Computed values

At the DFT (r2SCAN) level, tungsten-doped β-Ga2O3 (C2/m) at a doping level of 9.5×10²⁰ cm⁻³ (2.5% of the gallium sites) (neutral impurity under periodic boundary conditions, site surrounded by 6 O, cell held at the undoped r2SCAN lattice, without spin-orbit coupling) (remark: not checked against measurements; dopant states pin the Fermi level, so the carrier count is an estimate) shows a mean energy of the minority-spin W d level in the conduction band (above the valence band edge) of 5.89 eV, a bottom of the minority-spin W d level in the conduction band (above the valence band edge) of 5.43 eV, a top of the minority-spin W d level in the conduction band (above the valence band edge) of 6.26 eV, a fractional occupation of the conduction-band W d level in the minority spin channel of 0.0 % and a share on W of the minority-spin W d level in the conduction band of 56 %.
At the TASK on r²SCAN geometries level, β-Ga2O3 (C2/m) with W on 8.33% of the Ga sites (3.2×10²¹ cm⁻³) (periodic array of neutral dopants, site beside 6 O, at the undoped r2SCAN lattice, site symmetry m, no spin-orbit coupling) (remark: not checked against measurements) shows a mean energy of the minority-spin W d level in the conduction band (above the valence band edge) of 7.19 eV, a bottom of the minority-spin W d level in the conduction band (above the valence band edge) of 6.74 eV, a top of the minority-spin W d level in the conduction band (above the valence band edge) of 7.65 eV, a fractional occupation of the conduction-band W d level in the minority spin channel of 0.0 % and a share on W of the minority-spin W d level in the conduction band of 65 %.
At the LAK on r²SCAN geometries level, In2O3 (Ia-3) with W on 6.25% of the In sites (1.9×10²¹ cm⁻³) (periodic array of neutral dopants, site beside 6 O, at the undoped r2SCAN lattice, site symmetry 2, no spin-orbit coupling) (remark: not checked against measurements; another form is close in energy, and other methods may prefer it) shows a mean energy of the minority-spin W d level in the conduction band (above the valence band edge) of 5.42 eV, a bottom of the minority-spin W d level in the conduction band (above the valence band edge) of 4.90 eV, a top of the minority-spin W d level in the conduction band (above the valence band edge) of 6.34 eV, a fractional occupation of the conduction-band W d level in the minority spin channel of 0.0 % and a share on W of the minority-spin W d level in the conduction band of 51 %.
According to TASK on r²SCAN geometries, crystalline InGaZnO4 (R3m) at a substitutional W doping level of 1.4×10²¹/cm³ (Ga-site fraction 11.1%) (gallium and zinc occupying different crystal layers, neutral dopant superlattice, r2SCAN cell parameters of the undoped host, site symmetry m (Cs), SOC excluded) (remark: not checked against measurements; another form is close in energy, and other methods may prefer it) has a mean energy of the minority-spin W d level in the conduction band (above the valence band edge) of 5.25 eV, a bottom of the minority-spin W d level in the conduction band (above the valence band edge) of 5.03 eV, a top of the minority-spin W d level in the conduction band (above the valence band edge) of 5.57 eV, a fractional occupation of the conduction-band W d level in the minority spin channel of 0.0 % and a share on W of the minority-spin W d level in the conduction band of 67 %.